Computed values

Calculations on an ordered alloy with Pt on 1 of 16 Ru sites in Ru (space group P63/mmc) (neutral Ru15Pt cell of symmetry P-6m2) with RPBE yield an average lattice parameter a referred to the host unit cell of 2.740 Å and an average lattice constant ⟨c⟩ in terms of the host cell of 4.328 Å.